K2HgPo (space group Fm-3m) was studied in r2SCAN shifted to the HSE06 gap + spin-orbit coupling, where its absorption coefficient at 589 nm from direct transitions equals 39 per μm and its ideal solar cell efficiency for a 0.5 μm thick absorber with direct absorption only equals 32.0 %.

Within r²SCAN, Tm4B3C4 (space group P-1) is found to have a dNN(B–C) of 1.46 Å and a dNN(Tm–C) of 2.23 Å.

Within r2SCAN+rVV10, CsAgThS3 (space group Cmcm) is found to have a dNN(Ag–S) of 2.51 Å, a dNN(Th–S) of 2.81 Å and a dNN(Cs–S) of 3.49 Å.

Within r²SCAN, VFe4 (space group P42/m) is found to have a calculated energy band gap of 0.0 eV.

Within r2SCAN+U, α-cobalt metavanadate is found to have an average on-site plus induced spin moment μs per Co of 3 Bohr magnetons.

Within r²SCAN, ordered Ba0.25Sr0.75O (space group Cmmm) is found to have a first-order pressure coefficient of the electronic gap of -27.4 meV/GPa, a calculated change in band gap per unit volumetric strain of 2.41 eV, a calculated volume deformation potential of the minimum direct band gap of 2.41 eV and a hydrostatic bulk modulus of 88.0 GPa.

Within r2SCAN+rVV10, KNiPS4 (space group P42/mnm) is found to have a dNN(P–S) of 2.04 Å, a dNN(Ni–S) of 2.19 Å and a dNN(K–S) of 3.27 Å.

Pd3Pb2As (space group Cmc2_1) was studied in r²SCAN, where its modulus of rigidity (G) equals 31.6 GPa, its Young's modulus (Y) equals 85.6 GPa, its Poisson's ratio (μ) equals 0.35, its ρ equals 11.1 g/cm³, its hydrostatic bulk modulus equals 98.3 GPa and its Ranganathan–Ostoja-Starzewski anisotropy index equals 0.35.

Within r²SCAN, BaZnOSe (space group P3m1) is found to have a basal-plane hole effective mass of 0.62 m₀ and a hole effective mass along [001] of 1.9 m₀.

Within r2SCAN+U, CoCrGeO6 (space group P42nm) is found to have a dNN(Co–O) of 1.87 Å, a dNN(Cr–O) of 1.87 Å and a dNN(Ge–O) of 1.87 Å.

silver selenide (space group Fm-3m) was studied in r²SCAN, where its N(EF) equals 0.019 per eV per atom.

copper diselenite (space group P2_1/c) was studied in r²SCAN, where its effective mass of electrons equals 30.00 m₀.

HfZr3Bi2P2 (space group P3m1) was studied in r²SCAN, where its imaginary part of the interband dielectric function at 3 eV equals 17 and its imaginary part of the interband dielectric function at 5 eV equals 8.8.

La5O4(TeO3)2Cl3 (space group C2/m) was studied in r²SCAN, where its dNN(Te–O) equals 1.85 Å, its dNN(La–O) equals 2.32 Å and its dNN(La–Cl) equals 3.07 Å.

Within r²SCAN, Y4RuZn (space group F-43m) is found to have a total magnetic moment per atom of 0.0 Bohr magnetons per atom.

TiFeRuGa (space group I-4m2) was studied in r²SCAN, where its mean Ti Bader volume equals 9.3 Å³, its mean Fe Bader volume equals 13.1 Å³, its mean Ru Bader volume equals 18.4 Å³ and its mean Ga Bader volume equals 12.7 Å³.